Ge2Sb2Se5 [P-3m1], electrons by HSE06 + spin-orbit coupling -> S (600 K, doping 1e+18 cm⁻³) -12 μV K⁻¹, S (600 K, doping 1e+19 cm⁻³) -20 μV K⁻¹, S (600 K, doping 1e+20 cm⁻³) -84 μV K⁻¹, S (600 K, doping 1e+21 cm⁻³) -56 μV K⁻¹
Ca6PtO8 [Fm-3m], positive charge carriers (holes) by r2SCAN + spin-orbit coupling -> S (600 K, doping 1e+18 cm⁻³) 776 μV K⁻¹, S (600 K, doping 1e+19 cm⁻³) 577 μV K⁻¹, S (600 K, doping 1e+20 cm⁻³) 379 μV K⁻¹, S (600 K, doping 1e+21 cm⁻³) 176 μV K⁻¹
SrPt4As6 [C2/c], electron carriers by r2SCAN + spin-orbit coupling (remark: The undoped crystal's own electrons and holes change the coefficient by 10 μV/K or more up to 10¹⁹ per cm³ at 600 K and up to 10¹⁹ at 900 K, and the second set's often at heavier doping and lower temperature too. Those values hang on the gap, and on giving electrons and holes the same relaxation time. r2SCAN usually makes a gap too narrow. HSE06 gives these bands a gap of 0.49 eV) -> S (600 K, doping 1e+18 cm⁻³) -132 μV K⁻¹, S (600 K, doping 1e+19 cm⁻³) -284 μV K⁻¹, S (600 K, doping 1e+20 cm⁻³) -141 μV K⁻¹, S (600 K, doping 1e+21 cm⁻³) -43 μV K⁻¹
LaY3O6 [C2], electron carriers by r2SCAN + spin-orbit coupling -> S (600 K, doping 1e+18 cm⁻³) -523 μV K⁻¹, S (600 K, doping 1e+19 cm⁻³) -327 μV K⁻¹, S (600 K, doping 1e+20 cm⁻³) -147 μV K⁻¹, S (600 K, doping 1e+21 cm⁻³) -14 μV K⁻¹
AgInTeS4 [Imma], electron carriers by r2SCAN + spin-orbit coupling (remark: The undoped crystal's own electrons and holes change the coefficient by 10 μV/K or more up to 10¹⁸ per cm³ at 900 K, and the second set's often at heavier doping and lower temperature too. Those values hang on the gap, and on giving electrons and holes the same relaxation time. r2SCAN usually makes a gap too narrow. HSE06 gives these bands a gap of 1.16 eV) -> S (600 K, doping 1e+18 cm⁻³) -506 μV K⁻¹, S (600 K, doping 1e+19 cm⁻³) -312 μV K⁻¹, S (600 K, doping 1e+20 cm⁻³) -141 μV K⁻¹, S (600 K, doping 1e+21 cm⁻³) -40 μV K⁻¹
α-quartz-type BPO4, electron carriers by r2SCAN + spin-orbit coupling -> S (600 K, doping 1e+18 cm⁻³) -507 μV K⁻¹, S (600 K, doping 1e+19 cm⁻³) -311 μV K⁻¹, S (600 K, doping 1e+20 cm⁻³) -134 μV K⁻¹
Ba3CrO6 [Cmc21], electron carriers by HSE06 + spin-orbit coupling (remark: The electrons are so heavy that they may hop rather than move in bands, which the calculation assumes) -> S (600 K, doping 1e+18 cm⁻³) -810 μV K⁻¹, S (600 K, doping 1e+19 cm⁻³) -612 μV K⁻¹, S (600 K, doping 1e+20 cm⁻³) -413 μV K⁻¹, S (600 K, doping 1e+21 cm⁻³) -213 μV K⁻¹
PbV2O6 [C2/m], positive charge carriers (holes) by r2SCAN + spin-orbit coupling -> S (600 K, doping 1e+18 cm⁻³) 761 μV K⁻¹, S (600 K, doping 1e+19 cm⁻³) 563 μV K⁻¹, S (600 K, doping 1e+20 cm⁻³) 364 μV K⁻¹, S (600 K, doping 1e+21 cm⁻³) 166 μV K⁻¹
Na3H5Se4O16 [P-1], holes by HSE06 + spin-orbit coupling (remark: The holes are so heavy that they may hop rather than move in bands, which the calculation assumes) -> S (600 K, doping 1e+18 cm⁻³) 853 μV K⁻¹, S (600 K, doping 1e+19 cm⁻³) 655 μV K⁻¹, S (600 K, doping 1e+20 cm⁻³) 456 μV K⁻¹, S (600 K, doping 1e+21 cm⁻³) 257 μV K⁻¹
Sr3Ta2O8 [R-3m], positive charge carriers (holes) by HSE06 + spin-orbit coupling -> S (600 K, doping 1e+18 cm⁻³) 822 μV K⁻¹, S (600 K, doping 1e+19 cm⁻³) 623 μV K⁻¹, S (600 K, doping 1e+20 cm⁻³) 425 μV K⁻¹, S (600 K, doping 1e+21 cm⁻³) 226 μV K⁻¹
Dy(OH)2Cl [P21/m], electron carriers by r2SCAN + spin-orbit coupling -> S (600 K, doping 1e+18 cm⁻³) -590 μV K⁻¹, S (600 K, doping 1e+19 cm⁻³) -392 μV K⁻¹, S (600 K, doping 1e+20 cm⁻³) -205 μV K⁻¹, S (600 K, doping 1e+21 cm⁻³) -74 μV K⁻¹
Ga4SnS7 [Pc], positive charge carriers (holes) by r2SCAN + spin-orbit coupling -> S (600 K, doping 1e+18 cm⁻³) 682 μV K⁻¹, S (600 K, doping 1e+19 cm⁻³) 484 μV K⁻¹, S (600 K, doping 1e+20 cm⁻³) 288 μV K⁻¹, S (600 K, doping 1e+21 cm⁻³) 105 μV K⁻¹